gallium arsenide, (V_As–Be_Ga) defect complex, spin-polarized, total moment 1 μB at charge state -1 and 0 μB at charge state -2; HSE06 (remark: one charge is never the lowest (negative U); the pair isn't bound at some charges; one vibration describes it poorly; from an extrapolated curve; such barriers missed their lab check, and real ones can be far lower); classical capture barrier from the configuration-coordinate curves (hole capture at charge -2): 2.41 eV
gas-phase dissociation MnCp(C2Me2)(CO) → MnCp(C2Me2) + CO, C2Me2: 2-butyne; PBE0-D3(BJ)//ωB97X-D3(BJ) (remark: not checked against measurements; a ground state's spin is unsure); bond dissociation energy at 0 K: 0.44 eV
single Cs atom on free-standing ML 1T-PtSe2 with a top-bottom Se vacancy pair at the shortest possible separation, in its adsorbed configuration; r2SCAN+rVV10 (remark: this method missed its lab check); distance from the sheet's mid-plane: 3.15 Å
OH-terminated amorphous InGaZnO4 (6.9 OH nm⁻²), band of the bend of OH bonded to Ga and W (the higher in wavenumber of 2 such; one mode per cell) at the reacting site before the step O-WF5* + H2O → O-WF4(OH)* + HF (earlier: WF6 binds at O-H and loses F as HF), 1.2 nm² per periodic cell; rev-vdW-DF2 (remark: such values missed their lab check in r2SCAN+rVV10; one small patch, and a learned potential made the glass); harmonic wavenumber: 914 cm-1
wurtzite GaN [P63mc], interstitial Ti, charge +4, atom: N with 1 Ti at 1.82 Å and 3 Ga at 2.03 to 2.07 Å, 1.8 Å from the defect; HSE06 ΔSCF on r2SCAN geometries (remark: such values missed their lab check); core-level N 1s binding-energy shift (relative to the perfect crystal): 2.17 eV
CH3CH2CHC* → CH3CHCHC* + H* on Ir(100); rev-vdW-DF2 (remark: this method missed its lab check); activation barrier from the adsorbed reactant: 0.58 eV
indium gallium oxide (amorphous, 1 In per 2 Ga), Ga atom (bonded to 4 O; 3.69 Å from the defect) at an O vacancy (charge +2; the missing O was bonded to 1 In and 2 Ga; nearest metals Ga at 2.1 Å, Ga at 2.2 Å, In at 2.9 Å, In at 3.3 Å and Ga at 3.4 Å); r2SCAN (remark: not checked against measurements; a learned potential made the glass; without the cell's charged background, about 0.2 eV higher per unit of positive charge; with the core hole its sign may differ); initial-state Ga 1s binding-energy shift (relative to its element's mean in the defect-free film): -0.02 eV; initial-state Ga 1s binding-energy shift (relative to the same atom without the defect): -0.15 eV
cubic AlIr [Pm-3m], Hf diffusion via vacancies, Al-site substitutional–vacancy pair, vacancy also on the Al site; RPBE on r2SCAN geometries (remark: the same calculation in r2SCAN missed its lab check); activation energy of diffusion at a fixed vacancy concentration: 3.07 eV